First-principles data

[rev-vdW-DF2] subsurface interstitial O under the Al/Ni-terminated NiAl(110) surface, the most weakly bound atom of an adsorbed layer of 10.0 O atoms/nm² (7 per cell), with the others left on the surface, most stable site 2.15 to 4.3 Å deep: maximum host-atom displacement induced by all O atoms in the cell = 0.75 Å, host-lattice strain energy per cell due to all O atoms = 3.90 eV
[HSE06-D3(BJ)//r2SCAN+rVV10] amorphous Si3N4 with 4.3 NH2 and 4.3 NH per 100 Å² of surface, reaction Ru(tmm)(CO)3 → Ru(tmm)(CO)2* + CO (Ru(tmm)(CO)3 = tricarbonyl(trimethylenemethane)ruthenium) at a full inhibitor layer of benzoic acid (bound by PhCOOH + NH2* → C7H5O2* + NH3; 4.3 per nm²), 1.16 nm² cell (remark: not checked against measurements; from a constrained structure, not a true saddle; its edge-sharing tetrahedra may be unusually reactive; one patch of a glass that a learned potential made; the slab has a lower form): ΔE_TS (vs. separated reactants) = 5.03 eV, activation energy from the adsorbed state = 5.56 eV, change in transition-state energy due to the inhibitor (inhibited − uninhibited, most favorable site on each) = 4.19 eV
[r2SCAN+rVV10] Ge(100)-(2×1), with one H on each dimer atom, etch step (*Ge)2(*GeH)GeH + N2O(g) → (*Ge)(*GeH)GeH-O-*Ge + N2(g) (N2O inserting O into the Ge-Ge back bond), 1.28 nm² cell (remark: not checked against measurements; other bonds change too): reaction energy from the separated reactants to the separated products = -2.49 eV, reaction energy before product desorption, relative to the separated reactants = -2.60 eV, E_des of the gaseous product = 0.12 eV
[r2SCAN+rVV10] a 2-atom Rh cluster on bare WC(0001), ending in W, lowest flat-lying form: min. d(Rh–Rh), intracluster = 2.88 Å, min. distance to a surface tungsten atom = 2.46 Å, Σq_Bader over the cluster atoms = -1.23 e, net Hirshfeld spin moment of the cluster = 0.6 μB, adhesion energy relative to the free cluster frozen in its supported geometry (positive = bound) = 10.25 eV